First-principles data

r²SCANh predicts that InBa₂SbTe₅ (Pnma, orthorhombic) has a formation energy from the elements of -1.17 eV atom⁻¹. DFT (r2SCAN) gives a neutral O vacancy in Ca2ThHf6O16 (R-3) a vacancy-induced change in total magnetic moment of 0.00 μB. DFT (r2SCAN) gives a V_Mg⁰ center in Ir₅Mg₂GeB₂ (P4/mbm, tetragonal) (Mg-rich) an E_f of 2.55 eV. DFT (r2SCAN) gives MoNb₂Ti₃ (P2₁/m, monoclinic) (remark: −2.72 eV and −2.79 eV on other faces) an E_ads of OH (r2SCAN) of -2.502 eV. DFT (r2SCAN) predicts that Pt₅MnAs (P4/mmm, tetragonal) has a shear elastic modulus of 74 GPa and a Young's modulus of 198 GPa. hybrid DFT (HSE06) gives CuYSrS₃ (Cmcm, orthorhombic) a lowest energy change on exchanging the positions of two dissimilar atoms of 1.52 eV. the study of doping limits (r²SCAN, against HSE06's band edges) predicts that Al₇YN₈ (Cm, monoclinic) has an n-type Fermi-level pinning position below the conduction band edge of -0.07 eV and a p-type doping limit above the VBM of 0.69 eV. hybrid DFT (HSE06) gives Pt₂BaO₆ (P-31m, trigonal) a theoretical Eg of 0.00 eV. DD-r²SCANH with spin-orbit coupling predicts that Al₅AgSe₈ (F-43m, cubic) has a theoretical Eg of 1.69 eV. r²SCAN+rVV10 gives Rb2GeTeO6 (R3) a formation energy from the elements of -1.67 eV atom⁻¹. a search for surface states (r²SCAN) predicts that Ga5P3Te3 (Pc) (remark: a narrow gap among heavy atoms, without spin-orbit coupling) has a theoretical total in-gap energy width of surface states of 0.04 eV, a theoretical band gap narrowing due to occupied surface states of 0.00 eV and a theoretical extent of unoccupied surface states into the band gap of 0.04 eV. DFT (r2SCAN) predicts that Gd2O3 (Ia-3) has a formation energy from the elements of -3.72 eV atom⁻¹. When it is measured, the formation enthalpy is -434 kcal/mol. DFT (r2SCAN) gives Cu₂RbI₃ (Pnma, orthorhombic) a volume of 34.6 Å3/atom. DFT (r2SCAN) gives interstitial H in Ti3Ni7 (C2/m) a binding energy (BE) of one additional H atom of 0.01 eV, a lattice volume expansion due to a single hydrogen interstitial of 2.3 Å3 and a change in total magnetic moment of the cell on adding one H atom of 0.00 μB. DFT (r2SCAN) predicts that the (13-1) surface plane of P₂Te₂O₉ (Cc, monoclinic) has a surface energy per unit area of 0.68 J/m². DFT-PBEsol gives AlZnTi₂ (P4/mmm, tetragonal) a bulk modulus B of 122 GPa. DFT (r2SCAN) predicts that Heusler Ni₂LiGe (Fm-3m, cubic) has a volume of 11.1 Å3/atom. DFT (r2SCAN) gives the (001) surface plane of Zr₂ScN₂ (Immm, orthorhombic) a surface energy per unit area of 2.04 J/m². DFT (r2SCAN) predicts that MgV5O10 (P-1) has a volume of 10.1 Å3/atom. DFT (r2SCAN) gives GaCuTe₂ (P-4m2, tetragonal) a formation energy from the elements of -0.34 eV atom⁻¹. In experiments on GaCuTe2 (I-42d), the formation enthalpy is -168.2 kJ/mol, or -0.4358 eV/atom. DFT (r2SCAN) predicts that the (103) surface plane of ReWB (Fmmm, orthorhombic) has a surface energy per unit area of 3.17 J/m². evGW0 gives Sr2TaO3N (Immm) a theoretical Eg of 2.30 eV. RPBE predicts that the (0001) surface plane of InNb₂C MAX phase has a non-dissociative N₂ adsorption energy with the RPBE functional of -1.33 eV. r²SCAN+rVV10 gives Hg₈PdAs₁₅ (P1, triclinic) a bulk modulus B of 26 GPa. DFT (r2SCAN) gives TlZrTe2 (P-3m1) a theoretical Eg of 0.00 eV. DFT (r2SCAN) predicts that the (10-13) surface plane of GaCo₃Nb₂ (P6₃/mmc, hexagonal) has a surface energy per unit area of 2.46 J/m². HSE06+D3 gives BeCd₃Se₄ (I-42m, tetragonal) a theoretical min. direct gap of 2.16 eV, a theoretical band gap including spin-orbit coupling of 2.02 eV, a density of 5.66 g/cm3 and an energy above the lowest-energy combination of other phases of 21 meV per atom. r²SCAN+rVV10 predicts that LiAsF₆ (R-3, rhombohedral) (remark: or more) has a minimum energy separation to the next conduction band for states near the CBM of 5.00 eV and an energy of the next band above the CBM at the same k-point, relative to the CBM of 5.00 eV. DFT (r2SCAN) gives ZrSc₄N₅ (I4/mmm, tetragonal) a shear elastic modulus of 174 GPa and a Young's modulus of 414 GPa. r²SCAN+U predicts that SnFeMg₁₄Si₈O₃₂ (P-1, triclinic) has a density of 3.48 g/cm3 and an energy above the lowest-energy combination of other phases of 49 meV per atom. DFT (r2SCAN) predicts that Tm3Co2Si3 (Cmcm) has a bulk modulus B of 113 GPa. HSEsol predicts that Cd₇HgRb₂₄I₄₀ (I-4m2, tetragonal) has a theoretical Eg of 3.23 eV.